Calculated properties

LaAg2SbO2Se2 (P4mm) by DFT-r2SCAN → cell volume per atom 19.2 Å^3/atom
Zn2SnSiP4 (I-4, No. 82) by DFT-HSE06 → softest optical mode frequency at q = 0 (negative if unstable) 96.04 1/cm
CaCo2Sn2 (I4/mmm) by DFT-PBEsol → second-order elastic constant C33 140.1 GPa, second-order elastic constant C44 33.96 GPa, VRH Poisson's ratio 0.322, speed of sound (longitudinal, polycrystalline) 4.445 km s⁻¹, isotropic aggregate VS 2.276 km s⁻¹, θD^el 283.0 K
Sn2Se3 (tin sesquiselenide) (R-3m, No. 166) by rVV10 → softest optical mode frequency at q = 0 (negative if unstable) 19.18 1/cm
FeCdGe2As4 (I-4) by DFT-r2SCAN → computed band gap 0.00 eV
In3GaNSb3 (Pm, No. 6) by r²SCAN+D3(BJ) → DOS near EF (about ±0.2 eV) 0.111 states/eV per atom
AsAlNSb (P3m1, No. 156) by DFT-r2SCAN (remark: doubtful) → refractive index n (λ = 589 nm) 3.532
CdSnP2 (cadmium tin phosphide) (P-4m2, No. 115) by DFT-HSE06 (remark: doubtful: it includes the strain energy of another functional's geometry) → energy relative to the ordered I-42d structure 25.32 meV/atom
AgCu2AsTe4 (I-42m, No. 121) by PET-MAD-S 1.6 (machine-learned potential) → Hill-averaged shear modulus GH 17.07 GPa, aggregate Young's modulus Y (VRH) 45.84 GPa, second-order elastic constant C11 64.81 GPa, second-order elastic constant C12 45.43 GPa, second-order elastic constant C13 40.27 GPa, second-order elastic constant C33 58.33 GPa
Ti2FeAuCo2Al2 (P-4m2, No. 115) by DFT-PBEsol (remark: not the ground state) → formation energy -0.53 eV/atom
Ru-Ni-Co-Cu compound Ru2Ni4CoCu (C222, No. 21), lattice fixed to that of Ru2Ir4CoCu by DFT-r2SCAN → DOS near EF (about ±0.2 eV) 0.934 states/eV per atom, spin polarization near the Fermi level -54.91 %, largest local spin magnetic moment μ_spin 2.073 Bohr magnetons
CdB2O4 (cadmium metaborate) (I4/m, No. 87) by HSE06+BSE → binding energy Eb of the lowest-energy direct exciton 0.737 eV, n(589 nm) with excitonic effects 1.846